DFT results

Hf₂TaSe₆, neutral hafnium vacancy (V_Hf) in a sheet, 27-atom cell, from the pure elements / r²SCAN / formation enthalpy 5.34 eV
Hg₃Zn₅Te₈ (Cm, monoclinic), neutral tellurium vacancy (V_Te) (site 3 of 6), 32-atom cell, from the pure elements / r²SCAN+SOC (remark: doubtful: it includes the strain energy of another functional's geometry) / formation enthalpy 3.32 eV
Ga8As3Sb5 (Amm2), neutral Ga vacancy (site 2 of 6), 32-atom cell, from the pure elements / r²SCAN / formation enthalpy 2.68 eV
RuRh₂Ga₃ (P3̄m1, trigonal), neutral ruthenium vacancy (V_Ru), 36-atom cell, from the pure elements / PET-MAD-S 1.6 (machine-learned potential) / formation enthalpy 0.59 eV
HfNbN2 (P-6m2), neutral Nb-on-Hf antisite (site 1 of 2), 48-atom cell, from the pure elements / r²SCAN / formation enthalpy 0.97 eV
La₃TlC (Pm3̄m, cubic), neutral lanthanum vacancy (V_La), 35-atom cell, from the pure elements / PET-OMAD-S (machine-learned potential) / formation enthalpy 0.86 eV
In₆AlAs₂Sb₅ (Cm, monoclinic), neutral antimony on the indium site (Sb_In) (site 5 of 6), 42-atom cell, from the pure elements / SevenNet-0 (machine-learned potential) / formation enthalpy 0.75 eV
Ga₅AlSn (P4/mmm, tetragonal), neutral carbon interstitial (Cᵢ), 28-atom cell, from the pure elements / HSE06 (remark: doubtful: it includes the strain energy of another functional's geometry) / formation enthalpy 5.10 eV
Mg2In3MnS8 (R-3m), neutral S interstitial, 28-atom cell, from the pure elements / HSE06 (remark: doubtful: it includes the strain energy of another functional's geometry) / formation enthalpy 1.06 eV
In₃Ga₂P₄Sb (P1, triclinic), neutral gallium self-interstitial (Gaᵢ), 40-atom cell, from the pure elements / PBEsol (remark: doubtful) / formation enthalpy 2.06 eV
Sn3Ge4S3Te4 (Cm), neutral S vacancy (site 1 of 3), 42-atom cell, from the pure elements / rev-vdW-DF2 (remark: doubtful: it includes the strain energy of another functional's geometry) / formation enthalpy 2.31 eV
LaNbSi₃ (P6₃/mmc, hexagonal), neutral niobium self-interstitial (Nbᵢ), 30-atom cell, from the pure elements / PET-OMAD-S (machine-learned potential) / formation enthalpy 3.47 eV